Simulation summary

OH* dissociation to H* and O* on the Ru(0001) surface; RPBE//rev-vdW-DF2; activation barrier from the adsorbed reactant 0.95 eV
loss of the cyclo-CCHCHCHCH ligand from Mo(cyclo-CCHCHCHCH)(CO)2(NO)* to the Mo(321) surface, leaving Mo(CO)2(NO)*; RPBE//rev-vdW-DF2 (remark: the path may rise further; the barrier may be far too high, as the path may not begin at the reactant's lowest pose; only an estimate, as no saddle converged); activation barrier from the adsorbed reactant 1.52 eV
the reaction CHCHCCHO* → CHCHCCO* + H* on Ir(111); rev-vdW-DF2 (remark: this method missed its lab check); activation barrier from the adsorbed reactant 0.69 eV
the reaction CH3OH* → CH3* + OH* on Si-terminated tetragonal MoSi2(112); r2SCAN+rVV10//rev-vdW-DF2 (remark: the same calculation in rev-vdW-DF2 missed its lab check); activation barrier from the adsorbed reactant 0.86 eV; energy of the transition state relative to the gas-phase reactant 0.03 eV
elementary step RhCl(CO)2* → Rh(CO)2* + Cl* on NH-covered Rh(111) with 6.0 preadsorbed NH per nm², periodic surface cell of 1.01 square nanometres; RPBE//rev-vdW-DF2 (remark: the layer rearranges into a higher form than its reference, and a lower one may exist; the barrier may be too high, as the path starts above the reactants' lowest state; the saddle has no imaginary mode on a rigid slab); activation barrier from the adsorbed reactant 0.54 eV
the reaction cyclo[CH(SiI)CHCHCHCH]* → (Cp)* + SiI* on Si-terminated MnP-type RhSi(011) (axes b < a < c); optB88-vdW//rev-vdW-DF2 (remark: the same calculation in rev-vdW-DF2 missed its lab check; further bonds break past the saddle); activation barrier from the adsorbed reactant 0.72 eV
loss of one H atom from adsorbed NH3 to the surface, forming NH2* and H*, on Al-terminated Al3Ti(110); RPBE//rev-vdW-DF2; activation barrier from the adsorbed reactant 1.33 eV; energy of the transition state relative to the gas-phase reactant 0.81 eV
Al(N(CH3)2)2Cl → Al(N(CH3)2)Cl + N(CH3)2 (all species adsorbed, CoAl(110), Al/Co termination); optB88-vdW//rev-vdW-DF2 (remark: the same calculation in rev-vdW-DF2 missed its lab check; the barrier may be far too high, as the path may not begin at the reactant's lowest pose); activation barrier from the adsorbed reactant 0.70 eV; energy of the transition state relative to the gas-phase reactant -2.04 eV
reaction CO* → C* + O* on Si-terminated Mo5Si3(110); RPBE//rev-vdW-DF2 (remark: the surface itself rearranges; a much lower path may exist); activation barrier from the adsorbed reactant 2.54 eV; energy of the transition state relative to the gas-phase reactant 1.31 eV
loss of one H atom from adsorbed SiH2Br to the surface, forming SiHBr* and H*, on Si-terminated TiSi2 (C54) (111); optB88-vdW//rev-vdW-DF2 (remark: the same calculation in rev-vdW-DF2 missed its lab check); activation barrier from the adsorbed reactant 0.27 eV
the reaction MoO(NH2)Cl2* → MoO(NH2)Cl* + Cl* on Mo/N-terminated β-Mo2N(001); optB88-vdW//rev-vdW-DF2 (remark: the same calculation in rev-vdW-DF2 missed its lab check; the program warned about an electronic state); activation barrier from the adsorbed reactant 0.54 eV